intermetallic VFe5Pt6 (Cmmm); r²SCAN; μ0M 1.08 T; spin polarisation at the Fermi level -45 %
ScAmO3 (scandium americium oxide) (Pnma); r²SCAN; μ0M 1.09 T